Crystal & Case & Theory & Remark & Result \\
\hline
amorphous In-Ga oxide (In:Ga = 1:5) & O atom (neighbours Ga at 1.86 Å (which has 4 O), Ga at 1.90 Å (4 O), In at 2.09 Å (5 O); 2.36 Å from the defect) at an O vacancy holding one H (charge +1; as H on metal; the missing O was bonded to 1 In and 2 Ga; nearest metals Ga at 1.7 Å, In at 2.1 Å, Ga at 2.3 Å, Ga at 3.2 Å and Ga at 3.4 Å) & HSE06 on r²SCAN geometries & such values missed their lab check; a learned potential made the glass & ¹⁷O quadrupole coupling C_Q (eQV_zz/h) 6.56 MHz; η_Q 0.28 \\
a-GaZnO (Ga:Zn = 5:1) & O atom (bonded to 2 Ga and 1 Zn; 3.56 Å from the defect) at an O vacancy holding one H (charge +1; as H on metal; the missing O was bonded to 3 Ga; nearest metals Ga at 1.9 Å, Ga at 2.0 Å, Ga at 2.3 Å, Ga at 3.4 Å and Ga at 3.4 Å) & r2SCAN & such values missed their lab check; a learned potential made the glass & ¹⁷O quadrupole coupling C_Q (eQV_zz/h) 4.09 MHz; η_Q 0.74 \\
amorphous multicomponent oxide with In, Ga and Zn cations in a mole ratio of 2:1:3 & O atom (bonded to 2 In and 2 Zn; 3.93 Å from the defect) at interstitial H (charge +1; as a hydroxyl; nearest metals Zn at 2.4 Å, In at 2.7 Å, In at 2.7 Å, Zn at 2.9 Å and Zn at 3.0 Å) & LAK on r²SCAN geometries & such values missed their lab check; a learned potential made the glass & ¹⁷O quadrupole coupling C_Q (eQV_zz/h) -1.76 MHz \\
amorphous multicomponent oxide with In, Ga and Zn cations in a mole ratio of 2:1:2 & O atom (bonded to 3 In and 1 Zn; 3.29 Å from the defect) at two interstitial H from a split H2 (charge 0; as one H on metal and a hydroxyl; the metals nearest to either H are Zn at 1.6 Å, In at 2.7 Å, In at 2.8 Å, Zn at 2.8 Å and In at 3.1 Å) & HSE06 on r²SCAN geometries & such values missed their lab check; a learned potential made the glass & ¹⁷O quadrupole coupling C_Q (eQV_zz/h) 2.79 MHz \\
a-GaZnO (Ga:Zn = 2:1) & O atom (bonded to 3 Ga; to 2 Ga and 1 Zn without the defect; 3.62 Å from the defect) at an O vacancy (charge +2; the missing O was bonded to 2 Ga and 1 Zn; nearest metals Zn at 1.7 Å, Ga at 2.2 Å, Ga at 2.6 Å, Ga at 3.1 Å and Zn at 3.1 Å) & HSE06 on r²SCAN geometries & such values missed their lab check; a learned potential made the glass; includes a lasting rearrangement of the glass & ¹⁷O quadrupole coupling C_Q (eQV_zz/h) 5.73 MHz \\
amorphous In-Ga-Zn oxide (In:Ga:Zn = 2:1:1) & O atom (bonded to 1 In, 1 Ga and 2 Zn; to 1 In, 1 Ga and 1 Zn without the defect; 2.68 Å from the defect) at an O vacancy (charge 0; the missing O was bonded to 1 In and 2 Ga; nearest metals Ga at 1.1 Å, Ga at 1.7 Å, In at 2.6 Å, In at 3.0 Å and Zn at 3.3 Å) & HSE06 on r²SCAN geometries & such values missed their lab check; a learned potential made the glass & ¹⁷O quadrupole coupling C_Q (eQV_zz/h) 3.03 MHz \\
am-Ga2O3 & O atom (bonded to 3 Ga; 3.15 Å from the defect) at interstitial H (charge +1; as a hydroxyl; nearest metals Ga at 2.4 Å, Ga at 2.5 Å, Ga at 3.0 Å, Ga at 3.1 Å and Ga at 3.2 Å) & HSE06 on r²SCAN geometries & such values missed their lab check; a learned potential made the glass & ¹⁷O quadrupole coupling C_Q (eQV_zz/h) 4.93 MHz \\
a-InGaO (In:Ga = 2:1) & O atom (bonded to 3 In and 1 Ga; 3.25 Å from the defect) at interstitial H (charge -1; as a hydroxyl; nearest metals In at 2.6 Å, In at 2.8 Å, In at 2.8 Å, In at 2.8 Å and Ga at 2.8 Å) & HSE06 on r²SCAN geometries & such values missed their lab check; a learned potential made the glass; metals trap two of the electrons, and in HSE06 such forms are almost never as stable as charge +1; includes a lasting rearrangement of the glass & ¹⁷O quadrupole coupling C_Q (eQV_zz/h) -2.06 MHz \\